Computed values

gaseous NbF5(thf)⁺, doublet, in loosely held pieces, cation of: pentafluoro(tetrahydrofuran)niobium by ωB97X-D3(BJ) => minimum interatomic separation between Nb and F 1.820 Å, distance between the niobium and oxygen atoms 4.418 Å